Calculated properties

SnGeSSe [Pmc21], sheet, 2 layers; HSE06@PBE; theoretical bandgap 1.3 eV
Al$_{5}$Ni$_{2}$ [R-3m, No. 166], Si atom occupying an Al lattice site (Si$_\text{Al}$) (site 2 of 3), 1 in 20; TPSS; DOS near E$_{F}$ (about ±0.4 eV) 0.389 states/eV per atom
C$_{2}$SiW [P6$_{3}$mc, No. 186]; GGA-PBE; E$_{f}$ 0.3 eV atom⁻¹
CdI2-type HfS$_{2}$, 2D sheet, 1 layer; HSE06@PBE; ionization potential (IP) 6.9 eV
CMoW [P2$_{1}$2$_{1}$2, No. 18], P atom occupying a C lattice site (P$_\text{C}$) (next to 2 Mo and 4 W), 25% P; GGA-PBE (remark: doubtful: the average over energy may be far from the value at the Fermi level itself, and can even change the other way); DOS near E$_{F}$ (about ±0.4 eV) 0.565 states/eV per atom
AlSb [F-43m], (110) surface, 10.9 Å film; GGA-PBE; electron affinity (EA) 4.3 eV; vs measured: electron affinity 3.65 eV (single crystal, (110) face, photoelectric threshold minus gap)
ordered CdSe$_{0.2}$Te$_{0.8}$ [R3m, No. 160], (11-20) facet, 4.5 Å film; GGA-PBEsol; average distance from each atom to its closest neighbor 2.693 angstrom; film thickness measured between the outermost atomic centers 2.903 angstrom; minimum nearest-neighbour distance 2.570 angstrom
GeHfO$_{4}$ [I4$_{1}$/a, No. 88], (1 0 1) facet, 8.8 Å film; r²SCAN; electron affinity (EA) 2.6 eV
Al$_{19}$Ca$_{6}$Cu$_{3}$Sn$_{2}$ [Cmm2, No. 35], middle pair; AM05 (remark: doubtful: it includes the strain energy of another functional's geometry); pair interaction energy (negative = attractive) 0.002 eV
GaSe [C2/m, No. 12]; r²SCAN; theoretical lowest direct bandgap 1.832 eV; vs measured: GaSe (phase not stated): smallest direct gap 2.13 eV (single crystal, 10 K, direct, at zone centre, n=1 exciton energy plus binding energy, excitonic reflection spectrum)
Cu$_{4}$PtY [F-43m, No. 216], Zn atom occupying a Cu lattice site (Zn$_\text{Cu}$), 1 in 16; GGA-PBE; DOS near E$_{F}$ (about ±0.4 eV) 0.479 states/eV per atom
ordered WSe$_{1.75}$Te$_{0.25}$ [P3m1, No. 156], neutral native Se interstitial (Se$_\text{i}$), 36-atom cell; PBE+D3(BJ); largest displacement of a host atom 1.002 angstrom